According to DFT (r2SCAN), OsIrSiP7 (P1) has a total magnetic moment per atom of 0.00 μB/atom.
At the DFT (r2SCAN) level, Fe5ZnB2 (I4/mcm) shows a total magnetic moment per atom of 1.46 μB/atom.
At the r²SCAN+rVV10 level, Te2TlY (R-3m, no. 166) shows a total magnetic moment per atom of 0.00 μB/atom.
At the hybrid DFT (HSE06) level, Nb2O11Sr6 (P1, no. 1) shows a calculated energy gap of 5.07 eV.
According to r²SCAN+rVV10, Rb2Ga7Te (R-3m) has a cell volume per atom of 28.3 Å3/atom.
According to DFT (r2SCAN), NaGaTe2 (I-42d) has an electronic contribution to the dielectric constant from r2SCAN of 6.05.
According to DFT (r2SCAN), GeO8PbZr2 (I-42m, no. 121) has a cell volume per atom of 11.4 Å3/atom.
At the r²SCAN+rVV10 level, AgMoNbS4 (Cmcm, no. 63) shows a cell volume per atom of 19.1 Å3/atom.